Q: What does DFT-PBEsol give for Cr4SiN3 (P63/mmc) (remark: not the ground state; doubtful)?
A: The cell volume per atom is 10 Å3/atom.